When Co3Ta (α, Cu3Au type, Pm-3m) is measured, the density is 12.25 g/cm³ (X-ray density, metastable phase, X-ray diffraction).
Q: What does PBEsol give for Co₃Ta in P6₃/mmc?
A: The lattice constant a is 5.100 Å, the lattice constant c is 4.101 Å, the density is 12.86 g/cm³, the mean distance to the nearest neighbour is 2.451 Å and the shortest distance between two atoms is 2.418 Å.

Task: estimate the HSE06 result for a neutral N monovacancy in AgCNO in R3m (cell size N_atoms = 32).
Answer: theoretical widest gap near the Fermi level 2.992 eV, theoretical gap between filled and empty levels 0.000 eV, net spin moment of the cell 0.996 μB and largest spin moment on one atom 0.214 μB

Task: estimate the revTPSS result for AgBO₂ in I4̄2d.
Answer: theoretical smallest direct gap 1.521 eV

Task: estimate the HISS result for the CGe₄Sn(100) surface in I4̄m2 (H-terminated 5.7 Å slab).
Answer: theoretical smallest direct gap 0.678 eV

Task: estimate the PBEsol result for a neutral Hf monovacancy (site 1 of 2) in C₅Hf₄V in R3̄m (30-atom host supercell, chemical potentials taken from the elemental phases).
Answer: defect formation energy 9.6 eV

Task: estimate the SOGGA result for Al₂Co₃Mo₃ in R32.
Answer: theoretical band gap 0.0 eV

Task: estimate the MACE-MPA-0 (machine-learned potential) result for Co₂GaGe₂ in P3̄m1.
Answer: lowest optical phonon at the zone centre (negative if imaginary) 116.3 cm⁻¹

Task: estimate the r2SCAN result for Ta substituting for Zr in ZrHg in P4/mmm (1 in 16).
Answer: lattice constant a 3.136 Å, lattice constant c 4.271 Å, mean distance from the doped site to its 12 nearest neighbours 3.059 Å and change in volume per atom -0.835 %

Q: What does PBEsol give for a neutral Si monovacancy (site 1 of 3) in GeSi₄Sn₃ in Amm2 (cell size N_atoms = 32)?
A: The mean outward shift of the defect site's first shell of neighbours is -0.574 Å and the largest shift of a host atom is 2.155 Å.

Task: estimate the HSE06 result for K substituting for Cs in Cs2TaBr2I4 in C2/m (1 in 8).
Answer: substitution energy 0.4 eV

Task: estimate the PBEsol result for C-site N in CSScY in P6₃mc (1 in every 8 substituted).
Answer: substitution energy -2.9 eV

Task: estimate the rev-vdW-DF2 result for Hf₄SSeTe₆ in P3m1.
Answer: energy of formation -1.0 eV/atom

Q: What does HSE06 give for the Cu₅Ru(100) surface in C2/m (film 11.5 angstroms in thickness)?
A: The work function is 4.7 eV.

Task: estimate the HSE06 result for a neutral Sn monovacancy in Ge₂Si₃Sn in I4̄m2 (cell size N_atoms = 30).
Answer: theoretical gap between filled and empty levels 0.128 eV

Q: What does HISS give for the O₄TiV(110) surface in Pmma (film 5.3 angstroms in thickness)?
A: The net moment is 0.2 μB/atom.

Q: What does r2SCAN give for Ir-site Au (next to 6 Ir, 2 Ru and 5 Si) in Ir₃RuSi₂ in Pmc2₁ (1 in every 12 substituted)?
A: The substitution energy is 1.4 eV.

Q: What does PET-OMat-S (machine-learned potential) give for Mg-site Zn (next to 2 Ag, 6 Au and 6 Mg) in Ag₂Au₂Mg₃ in C2/m (1 in every 12 substituted)?
A: The substitution energy is 0.6 eV.

Q: What does HSE06 give for the NiSiV(100) surface in Pnma (film 11.8 angstroms in thickness)?
A: The theoretical band gap is 0.0 eV.

Task: estimate the HISS result for the GaMgNO(100) surface in Pca2₁ (film 8.4 angstroms in thickness).
Answer: theoretical smallest direct gap 3.607 eV

Task: estimate the PBEsol result for BrCs₄H₃ in Pmmm.
Answer: energy of formation -0.6 eV/atom

Task: estimate the GAM result for the Ga₄PtY(110) surface in Cmcm (film 8.1 angstroms in thickness).
Answer: density of states within about 0.2 eV of the Fermi level 0.500 states/eV per atom

Task: estimate the PBEsol result for the (100) surface of Sc2Te in C2/m (7.5 Å film).
Answer: density of states within about 0.2 eV of the Fermi level 1.360 states/eV per atom

Task: estimate the WC result for Sn-site Au in A15 SnV₃ (1 in every 8 substituted).
Answer: density of states within about 0.4 eV of the Fermi level 1.343 states/eV per atom

Task: estimate the PBEsol result for a film, in (100) orientation, of AlCaMgPt₂ (approximately 10 Å thick) (remark: doubtful).
Answer: density of states within about 0.2 eV of the Fermi level 0.400 states/eV per atom